Computed values

HSE06 hybrid DFT predicts that Si on Al's site next to a vacancy of N in wurtzite AlN (P63mc) (charge +1, spin 1/2, about Cs symmetry, nucleus: Al with 4 N at 1.87 to 1.92 Å, 3.09 Å from the atom with the most spin, mean of 2 alike) (remark: the isotropic part lacks core polarization) has a ²⁷Al isotropic hyperfine coupling constant of 12.0 MHz and a b(²⁷Al) = (A_∥ − A_iso)/2 of 1.14 MHz. PBEsol on HSE06 geometries predicts that a defect pair of O-site F and O-site N (FO–NO) in theta-alumina (charge +1, spin 1/2, on the O site with 3 Al at a mean 1.83 Å and the O site with 3 Al at a mean 1.79 Å, about C1 symmetry, nucleus: Al with 3 O at 1.75 to 1.79 Å and 1 N at 1.83 Å, 1.83 Å from the atom with the most spin) (remark: the isotropic part lacks core polarization) has a ²⁷Al isotropic hyperfine coupling constant of -29.0 MHz and a b(²⁷Al) = (A_∥ − A_iso)/2 of -0.86 MHz.